Computed values

La2ScAlO6 (space group P21/c); rVV10; calculated maximum bandgap in the neighbourhood of the Fermi energy: 4.262 eV; calculated HOMO-LUMO energy gap ΔE_HL: 4.262 eV
KNa2YI6 (space group R3); r2SCAN meta-GGA; calculated maximum bandgap in the neighbourhood of the Fermi energy: 3.892 eV; calculated HOMO-LUMO energy gap ΔE_HL: 3.892 eV